Calculations on Al3IrRh2 (space group Cmmm, no. 65) with PBE yield a density of states within about 0.2 eV of the Fermi level of 0.303 states/eV per atom, a Drude plasma energy (mean over directions) of 4.550 eV and a resistivity times mean free path, ρλ (mean over directions) of 18.33 10⁻¹⁶ Ω m².
Calculations on Co2SiGe (space group Pmc21) (+1.6% uniaxial strain along [100]) with LAK yield a density of states within about 0.2 eV of the Fermi level of 0.636 states/eV per atom.
Calculations on Cu2IN (space group I-4m2, no. 119) with r2SCAN yield a density of states within about 0.2 eV of the Fermi level of 0.640 states/eV per atom and a mean Fermi velocity of 3.501 10⁵ m/s.
Calculations on Bi2Ni2SrTi (space group R3m, no. 160) with LDA (remark: doubtful) yield a density of states within about 0.2 eV of the Fermi level of 0.263 states/eV per atom.
Calculations on Ti2Sn (space group P63/mmc) (at 5 GPa) with PBEsol (remark: doubtful) yield a density of states within about 0.2 eV of the Fermi level of 0.511 states/eV per atom.
Calculations on Ga3Y (space group Pm-3m, no. 221) (on the lattice of ScGa3) with LAK yield a density of states within about 0.2 eV of the Fermi level of 0.386 states/eV per atom.
Calculations on CrCuSeTe (space group P3m1, no. 156) (-0.8% uniaxial strain along [0001]) with PBEsol yield a density of states within about 0.2 eV of the Fermi level of 0.266 states/eV per atom, a mean Fermi velocity of 3.460 10⁵ m/s, a spin polarisation near the Fermi level of 65.22 %, a largest spin moment on one atom of 2.928 μB and an energy relative to the unstrained cell of 0.260 meV/atom.
Calculations on CoFeNi2 (space group Pmm2, no. 25) (+1% uniaxial strain along [001]) with PBE yield a density of states within about 0.2 eV of the Fermi level of 1.031 states/eV per atom, a mean Fermi velocity of 2.623 10⁵ m/s, a spin polarisation near the Fermi level of -70.43 %, a largest spin moment on one atom of 2.786 μB, an energy relative to the unstrained cell of 0.752 meV/atom and a uniaxial stress, positive in tension of 2.169 GPa.
With PBEsol, we obtain for NbO4P (space group Cmmm, no. 65) (remark: doubtful) a density of states within about 0.2 eV of the Fermi level of 0.082 states/eV per atom.
With LDA, we obtain for A15 IrV3 (space group Pm-3n, no. 223) a density of states within about 0.2 eV of the Fermi level of 0.687 states/eV per atom.
With PBEsol, we obtain for V4P2O (space group P-6m2) a density of states within about 0.2 eV of the Fermi level of 1.186 states/eV per atom.
With PBEsol, we obtain for Ti2Ta2NbCo5 (space group P4/mmm) (+3% biaxial strain in the (110) plane) a density of states within about 0.2 eV of the Fermi level of 1.077 states/eV per atom and a mean in-plane stress, positive in tension of 4.534 GPa.
Calculations on ZrTi3Si2Ge2 (space group Pm) (-1.5% biaxial strain in the (001) plane) with revPBE yield a density of states within about 0.2 eV of the Fermi level of 0.391 states/eV per atom.
Calculations on a sheet of PbGeAs2 (on the lattice of PbSiAs2) with PBEsol yield a density of states within about 0.2 eV of the Fermi level of 0.190 states/eV per atom.
Calculations on CuPt2 (space group I4/mmm, no. 139) (on the lattice of Co2Cu) with PBEsol yield a density of states within about 0.2 eV of the Fermi level of 0.924 states/eV per atom and a mean Fermi velocity of 4.520 10⁵ m/s.
Calculations on silver bismuth diselenide (AgBiSe2) (space group P4/mmm, no. 123) with LDA yield a density of states within about 0.2 eV of the Fermi level of 0.281 states/eV per atom.
Calculations on Bi3Ni2 (space group P-3m1, no. 164) with PBE yield a density of states within about 0.2 eV of the Fermi level of 0.651 states/eV per atom.
With PW91, we obtain for HfCo2PdSi4 (space group Pm) (-0.75% biaxial strain in the (010) plane) a density of states within about 0.2 eV of the Fermi level of 0.463 states/eV per atom.
With PBEsol, we obtain for AlCo2IrTi2 (space group Amm2, no. 38) (+0.75% biaxial strain in the (100) plane) a density of states within about 0.2 eV of the Fermi level of 0.747 states/eV per atom, an energy relative to the unstrained cell of 0.896 meV/atom and a mean in-plane stress, positive in tension of 1.710 GPa.
Calculations on C2TaTi (space group R-3m, no. 166) with WC yield a density of states within about 0.2 eV of the Fermi level of 0.294 states/eV per atom and a mean Fermi velocity of 6.771 10⁵ m/s.
Calculations on hcp Ru (space group P63/mmc) (at 8 GPa) with PBE yield a density of states within about 0.2 eV of the Fermi level of 0.780 states/eV per atom and a mean Fermi velocity of 6.921 10⁵ m/s.
With LDA, we obtain for AgIn (space group P4/mmm, no. 123) (+3% biaxial strain in the (110) plane) a density of states within about 0.2 eV of the Fermi level of 0.330 states/eV per atom, a mean Fermi velocity of 12.31 10⁵ m/s, an energy relative to the unstrained cell of 9.114 meV/atom and a mean in-plane stress, positive in tension of 2.470 GPa.
Calculations on AgAl2CuNi2 (space group Amm2, no. 38) (+3.6% biaxial strain in the (001) plane) with TPSS yield a density of states within about 0.2 eV of the Fermi level of 0.412 states/eV per atom.
With PBE, we obtain for Au2CoInSb (space group P3m1, no. 156) a density of states within about 0.2 eV of the Fermi level of 0.953 states/eV per atom, a spin polarisation near the Fermi level of -60.87 % and a largest spin moment on one atom of 1.653 μB.
Calculations on MnReSb2Yb (space group P3m1, no. 156) with SCAN (remark: doubtful; 4f moments left out) yield a density of states within about 0.2 eV of the Fermi level of 0.566 states/eV per atom, a spin polarisation near the Fermi level of 45.02 % and a largest spin moment on one atom of 3.286 μB.
With r²SCAN+SOC, we obtain for AgCl6InTc (space group R3, no. 146) a density of states within about 0.2 eV of the Fermi level of 0.811 states/eV per atom.
Calculations on Pd2GeSi (space group Pmn21) (+2% biaxial strain in the (100) plane) with r2SCAN yield a density of states within about 0.2 eV of the Fermi level of 0.248 states/eV per atom.
With r2SCAN, we obtain for C15 MgZn2 (space group Fd-3m, no. 227) (-3% biaxial strain in the (001) plane, other dimensions held) a density of states within about 0.2 eV of the Fermi level of 0.202 states/eV per atom and a mean in-plane stress, positive in tension of -6.705 GPa.
With BLYP, we obtain for Co2NiRuSi4 (space group R-3m, no. 166) a density of states within about 0.2 eV of the Fermi level of 0.397 states/eV per atom.
Calculations on GeIn2Pd3 (space group R-3m, no. 166) with LDA yield a density of states within about 0.2 eV of the Fermi level of 0.486 states/eV per atom.
With r2SCAN, we obtain for C4Si4SnV (space group P3m1, no. 156) a density of states within about 0.2 eV of the Fermi level of 0.273 states/eV per atom, a spin polarisation near the Fermi level of 24.55 % and a largest spin moment on one atom of 2.348 μB.
With LDA, we obtain for B3N4Sb (space group Pmm2, no. 25) (on the lattice of AlB3N4) a density of states within about 0.2 eV of the Fermi level of 0.345 states/eV per atom.